Simulation summary

[MS-B86bl] K2PdS2 (space group Cmc21, #36) (remark: doubtful): hole effective mass (harmonic mean over directions) = 1.600 mₑ